Task: estimate the r2SCAN+SOC result for the (11-20) surface plane of barium palladium arsenide (BaPdAs) in P-6m2, hexagonal (6.5 Å film).
Answer: theoretical band gap Eg 0.00 eV

Task: estimate the DFT-PBEsol result for the point defect Ge(Si) in Hf3C2Si in P6_3/mmc, hexagonal (12.5% Ge).
Answer: DOS within ~0.4 eV of EF 0.262 states/eV per atom

Q: What does HISS give for InAl2PAs2 in P3m1?
A: The theoretical max. energy gap near EF is 1.931 eV and the theoretical electronic gap between occupied and empty levels is 1.931 eV.

Task: estimate the hybrid DFT (HSE06) result for gold indium selenide (AuInSe2) in Fmm2, orthorhombic.
Answer: mass density 6.568 g/cm3, mean nearest-neighbor separation 2.480 Å and mean interatomic distance between selenium and its 3 nearest neighbouring atoms 2.575 Å

Q: What does hybrid DFT (HSE06) give for the point defect V(S)^0 (site 3 of 3) in nickel gallium sulfide (Ni2GaS3) in Cc, monoclinic (36-atom cell, from the pure elements) (remark: doubtful: it includes the strain energy of another functional's geometry)?
A: The defect formation energy is 1.98 eV.

Task: estimate the DFT (LDA) result for the (001) surface plane of gold silicide (Au4Si) in C222_1, orthorhombic (7.8 Å film) (remark: doubtful: it includes the strain energy of another functional's geometry).
Answer: specific surface energy 1.17 J m-2

Q: What does hybrid DFT (HSE06) give for La4PoTe3 in Pm-3m?
A: The theoretical band gap Eg is 0.00 eV.

Task: estimate the r2SCAN+D3(BJ)-ATM result for the Y-Pt-In-Sn compound Y3PtIn3Sn2 in P-62m, hexagonal.
Answer: DOS within ~0.2 eV of EF 0.550 states/eV per atom

Task: estimate the DFT (r2SCAN) result for a neutral Ga interstitial in Ga6Al2N5P3 in Cm (32-atom cell).
Answer: largest atomic shift in the host crystal 0.277 Å

Task: estimate the DFT (r2SCAN) result for cadmium zinc telluride (CdZn3Te4) in P-4m2, tetragonal.
Answer: theoretical max. energy gap near EF 1.538 eV and theoretical electronic gap between occupied and empty levels 1.538 eV

Task: estimate the DFT (r2SCAN) result for the point defect Lu(Sc) in Sc-Pd-Au compound Sc2PdAu in P4/mmm, tetragonal (1 in 16).
Answer: lattice parameter along the a axis 3.352 Å, lattice constant c 6.684 Å, doped-site bond distance d_avg, averaged over the 14 nearest neighbours 3.128 Å and volumetric strain based on volume per atom 0.716 %

Task: estimate the r2SCAN+rVV10 result for the point defect V(Mo)^0 in Mo-Zn-Al compound Mo2Zn9Al3 in P-3m1, trigonal (42-atom cell).
Answer: DOS within ~0.4 eV of EF 0.272 states/eV per atom